Q: What does r2SCAN give for intermetallic HfCuGa in #62?
A: The density is 10.88 g/cm³, the mean distance to the nearest neighbour is 2.541 Å, the lattice constant a is 6.397 Å, the lattice constant b is 4.120 Å, the lattice constant c is 7.218 Å and the mean distance from the Ga site to its 9 nearest neighbours is 2.692 Å.

Task: estimate the r2SCAN result for Pb2Ca2Sb2Se in I4/mmm.
Answer: hole mass (harmonic mean over directions) 0.174 m_e

Q: What does r2SCAN give for InGaPSb in #17 (using the InAlPSb cell parameters) (remark: doubtful: the gap is so narrow that the bands may be crossed or inverted)?
A: The calculated smallest direct gap is 0.114 eV.

Q: What does LDA give for intermetallic Nb3Ru in #63?
A: The density of states within about 0.2 eV of the Fermi level is 0.604 states/eV per atom.

Task: estimate the r²SCAN+D3(BJ) result for ZrWS4 (zirconium tungsten sulfide) in #10.
Answer: formation energy -1.18 eV/atom

Q: What does PBEsol give for UIrSb (uranium iridium antimonide) in #216?
A: The lowest optical phonon at the zone centre (negative if imaginary) is 108.7 cm⁻¹.

Task: estimate the AM05 result for Co3AgAl4 in P4/mmm.
Answer: density of states within about 0.2 eV of the Fermi level 0.501 states/eV per atom

Q: What does MACE-MPA-0 (machine-learned potential) give for intermetallic WAgCoCu in #216?
A: The formation energy is 0.60 eV/atom.

Q: What does LDA give for HgGaAlSe3Te in #1 (remark: doubtful: it includes the strain energy of another functional's geometry)?
A: The formation energy is -0.48 eV/atom.

Q: What does r2SCAN give for In5AlP5As in #156?
A: The formation energy is -0.41 eV/atom.

Task: estimate the PBEsol result for CsK3S2 in P-4m2 (on the lattice of CsRb3S2).
Answer: elastic Debye temperature 157.8 K

Q: What does LDA give for C7H3ClN2O2 in #2 (biaxially strained by +2.25% in the (001) plane)?
A: The calculated band gap is 2.56 eV.